We ran PBEsol+SOC on Heusler GdPd2In and found that its average DOS within approximately ±0.2 eV of the Fermi level is 0.578 states/eV per atom, its largest atomic spin magnetic moment is 6.776 Bohr magnetons and its largest single-atom μ_orb (magnitude) is 0.035 Bohr magnetons.